crystal  space group  system  functional  result
Cs<sub>2</sub>CdTeI<sub>2</sub>  Imm2, orthorhombic  -  r2SCAN+rVV10  ρ<sub>calc</sub> 4.12 g/cm³; decomposition energy (negative if stable) 190 meV atom⁻¹; cohesive energy E<sub>c</sub> 2.57 eV per atom
Na<sub>5</sub>FeO<sub>3</sub>  Cmc2<sub>1</sub>, orthorhombic  -  r²SCAN  formation enthalpy -1.28 eV per atom
Sc<sub>2</sub>MnSi<sub>2</sub>  P4/mbm, tetragonal  -  r²SCAN  ρ<sub>calc</sub> 3.89 g/cm³; decomposition energy (negative if stable) 21 meV atom⁻¹; cohesive energy E<sub>c</sub> 4.86 eV per atom; density of states at the Fermi energy 0.42 per eV per atom
TlLu<sub>2</sub>F<sub>7</sub>  Cmmm, orthorhombic  -  r²SCAN  calculated E<sub>g</sub>^dir 5.76 eV
ZrV<sub>3</sub>P<sub>2</sub>  Pmn2<sub>1</sub>, orthorhombic  without spin polarization  r²SCAN  bulk modulus 198 GPa
Mn<sub>3</sub>Co<sub>3</sub>B<sub>2</sub>  Pmmm, orthorhombic  -  r²SCAN  V/N 10.1 Å3/atom
ScRhPd<sub>8</sub>  Amm2, orthorhombic  -  GGA-PBE  ρ<sub>calc</sub> 10.69 g/cm³; decomposition energy (negative if stable) 29 meV atom⁻¹; cohesive energy E<sub>c</sub> 4.26 eV per atom; density of states at the Fermi energy 1.30 per eV per atom
Tl<sub>2</sub>BaF<sub>8</sub>  C2/m, monoclinic  -  r²SCAN  formation enthalpy -2.66 eV per atom